HSE06 gives Ga2SnTe (space group I-42d, No. 122) a theoretical Eg (direct) of 0.60 eV.